Calculated properties

Calculations on Al2GaTe2S2 in Pm with GGA-PBE yield a mean Al NN distance of 2.440 angstrom.
With rVV10, we obtain for Al2AsI in #8 a mean Al NN distance of 2.523 angstrom.